DFT results

crystal & case & functional & remark & result \\
\hline
amorphous Si$_3$N$_4$ with surface densities of 4.3 NH$_2$ and 4.3 NH per nm² & reaction N-H* + SiMe2(tBu)(NMe2) → N-SiMe2(tBu)* + HNMe2 (SiMe2(tBu)(NMe2) = (tert-butyl)(dimethylamino)dimethylsilane), surface cell area 1.16 nm² & r2SCAN+rVV10 & not checked against measurements; its edge-sharing tetrahedra may be unusually reactive; one patch of a glass that a learned potential made; the slab has a lower form & energy of the adsorbed products relative to the separated reactants -0.93 eV; ΔE$_r$ for non-interacting reactants going to non-interacting products -0.58 eV; byproduct desorption energy, E$_{des}$ 0.35 eV \\
bond-breaking step NH$_3$* → NH$_2$* + hydrogen adatom on molybdenum (110) with a preadsorbed (CH$_3$)$_3$CN density of 1.7 nm⁻² & supercell area of 1.75 nm² & optB88-vdW//rev-vdW-DF2 & not checked against measurements & ΔE$_{rxn}$ (species adsorbed separately) -0.98 eV \\
dissociation of adsorbed NHNH into adsorbed NHN and H on Ru(0001) & - & RPBE//rev-vdW-DF2 & not checked against measurements & ΔE$_{rxn}$ (species adsorbed separately) -0.17 eV \\
elementary step CH$_3$CCH* → CH$_3$CC* + H* on Si-terminated MoSi$_2$(10$\bar{1}$1) (hexagonal phase) & - & r2SCAN+rVV10//rev-vdW-DF2 & not checked against measurements & ΔE$_{rxn}$ (species adsorbed separately) 0.18 eV \\
amorphous SiO$_2$ with 4.1 OH/nm² & reaction [C4H7O2]* + Hf(NMe2)4 → NMe2* + [C4H7O2]Hf(NMe2)3 (Hf(NMe2)4 = tetrakis(dimethylamido)hafnium) at a full inhibitor layer of butanoic acid (bound by nPrCOOH + OH* → C4H7O2* + H2O; 3.4 per nm²), less one molecule per cell,, surface cell area 1.45 nm² & ωB97M-V//r2SCAN+rVV10 & not checked against measurements; one patch of a glass that a learned potential made; the slab has a lower form & ΔE$_r$ for non-interacting reactants going to non-interacting products -0.45 eV \\
surface step Si$_3$H$_8$* + F* ⟶ SiH$_3$SiH$_2$SiH$_2$* + HF* on Mo$_3$Si(110) terminated by Si & - & RPBE//rev-vdW-DF2 & not checked against measurements; an adsorbate has partly split & ΔE$_{rxn}$ (species adsorbed separately) 0.88 eV \\
otherwise H-covered Si(001)-2×1 & reaction Cl* + H* → HCl(g) (recombinative desorption) at facing atoms of two dimer rows (Si-Cl and Si-H), 2.36 nm² cell & RPBE//r2SCAN+rVV10 & not checked against measurements & reaction energy including product desorption 2.80 eV \\
hydrogenated a-SiCN containing 39 atom % H (Si$_{36}$N$_{22}$C$_{28}$H$_{54}$ supercell) & reaction Si-N + H2O → Si-OH + H-N of one molecule with one Si-N bond, single site selected for low TS energy: bond length 1.77 Å, attacked Si bound to 2 N and 2 C, leaving N bound to 1 H and 2 Si at 116° and 118° to the breaking bond & r2SCAN on r2SCAN+rVV10 geometries & the same calculation in r2SCAN+rVV10 missed its lab check on reaction energies; the glass is a bond-switching model & Δ$_r$E relative to the infinitely separated molecule and glass, negative if exoergic -0.87 eV \\